We ran GGA-PBEsol on Ga3BP3Bi (Amm2) and found that its bulk modulus B0 is 81 GPa. We ran MACE-MPA-0 (machine-learned potential) on MoRh2 (Cmcm) and found that its bulk modulus B0 is 286 GPa. We ran EAM (force field) on FePtNi10 (C2/m) and found that its bulk modulus B0 is 187 GPa. We ran rev-vdW-DF2 on Mg2SCl2 (R-3m) and found that its bulk modulus B0 is 31 GPa. When IrAg7 (Fm-3m) is calculated with GGA-PBEsol, the bulk modulus B0 is 143 GPa. When NiAgAl4 (P4/mmm) is calculated with MACE-MPA-0 (machine-learned potential), the bulk modulus B0 is 94 GPa. We ran GGA-PBEsol on PbGe2 (I4_1/amd) and found that its bulk modulus B0 is 47 GPa. We ran GGA-PBEsol on Ag7P (Fm-3m) and found that its bulk modulus B0 is 118 GPa.